Calculated properties

| compound | space group | case | experiment | theory | remark | result |
|---|---|---|---|---|---|---|
| Y2Ir3Si5 (yttrium iridium silicide) | Ibam | species: O2 | - | r²SCAN | - | negative of the reaction energy for O2 uptake 9.57 eV per molecule; first-step O2 uptake by mass 3.2 % |
| RbAgSe | P-6m2 | - | - | HSE | - | computed lowest direct bandgap 1.13 eV |
| Rb3AgSnO5 (rubidium silver tin oxide) | P-1 | - | - | HSE | - | computed lowest direct bandgap 2.16 eV |
| intermetallic CdSn2 | P6/mmm | - | - | r²SCAN | - | net magnetic moment μ 0.00 μB per atom |
| intermetallic Au2MnAl | Pmma | - | Au2MnAl (Fm-3m): saturation moment per atom 0.775 μB | r²SCAN | - | net magnetic moment μ 0.00 μB per atom |
| MnSO4 | Cmcm | - | - | r²SCAN+rVV10 | - | computed band gap 3.65 eV |
| BaPtF5 | P-1 | - | - | HSE | - | computed band gap 3.24 eV |
| S3 Sb1 Tl3 | R3m | - | - | r²SCAN | - | clamped-ion permittivity ε∞ computed with the r2SCAN functional 9.05 |
| C1b MnRhSb | - | - | - | GGA-PBE | - | formation energy per atom -0.23 eV/atom |
| Cs2MnCl4 (cesium manganese chloride) | I4/mmm | - | - | GGA-PBE | - | average volume per atom 32.8 Å3/atom |
| ZnAl2Te4 (zinc aluminum telluride) | I-42m | - | - | r²SCAN+rVV10 | - | computed lowest direct bandgap 1.96 eV |
| LaYI3 | C2/m | - | - | HSE | - | computed band gap 0.79 eV |
| Cu4TiS4 | P-43m | - | - | r²SCAN | - | clamped-ion permittivity ε∞ computed with the r2SCAN functional 9.01 |
| Lu3SbO7 | Cmcm | - | - | r²SCANh | - | average volume per atom 12.6 Å3/atom |
| Mo6ReMn | I4/mmm | - | - | r²SCAN | - | density 11.11 g/cm^3; atomisation energy per atom 5.53 eV/atom; density of states at the Fermi level 0.61 per eV per atom |
| TmAgF4 | P21/m | - | - | r²SCAN | 4f moments left out | net magnetic moment μ 0.00 μB per atom |